First-principles data

We ran r²SCAN on YScSi3 (space group No. 63) and found that its formation energy is -0.7 eV atom⁻¹. When Mn2MoCl7 (space group No. 5) is calculated with r²SCAN+rVV10, the formation energy is -1.5 eV atom⁻¹. We ran r²SCAN+rVV10 on RaThBr6 (space group No. 7) and found that its formation energy is -2.1 eV atom⁻¹. When ReS2Br8 (space group No. 12) is calculated with r²SCAN+rVV10, the formation energy is -0.1 eV atom⁻¹. We ran r²SCAN on Mg2AlSi2N5 (space group No. 4) and found that its formation energy is -1.4 eV atom⁻¹. We ran r²SCAN+rVV10 on VO2F (space group C2) and found that its formation energy is -2.6 eV atom⁻¹. When Li2NiFe3F12 (space group No. 3) is calculated with r²SCAN+U, the formation energy is -2.7 eV atom⁻¹. We ran r²SCAN+rVV10 on ZrNTe (space group No. 129) and found that its formation energy is -1.2 eV atom⁻¹. We ran r²SCAN on HgUO4 (space group Cmmm) and found that its formation energy is -2.3 eV atom⁻¹. We ran r²SCAN+U on MnFeO(PO4) (space group C2/c) and found that its formation energy is -2.2 eV atom⁻¹. When Ca2Co2Si (space group No. 15) is calculated with r²SCAN, the formation energy is -0.1 eV atom⁻¹. We ran r²SCAN+rVV10 on Cs3YBr6 (space group No. 84) and found that its formation energy is -2.2 eV atom⁻¹. We ran r²SCAN+rVV10 on CsPd2AuS4 (space group C2/m) and found that its formation energy is -0.6 eV atom⁻¹. We ran r²SCAN on CdSbO2Cl (space group No. 63) and found that its formation energy is -1.3 eV atom⁻¹. We ran r²SCAN+rVV10 on Rb4SnSbI3 (space group P3m1) and found that its formation energy is -1.2 eV atom⁻¹. When AcBiFe2O6 (space group Pmc21) is calculated with r²SCAN+rVV10, the formation energy is -2.2 eV atom⁻¹.